Computed values

GaVO₄ (gallium vanadate) (space group I4₁/amd), at a pressure of 6 GPa
functional: DFT (r2SCAN)
remark: doubtful: two programs disagree under PBEsol
linear birefringence (e-ray index minus o-ray index): 0.077

InGa₅N₆ (space group P3m1)
functional: DFT (PBEsol)
remark: without LO-TO splitting
ω_max(Γ): 717 1/cm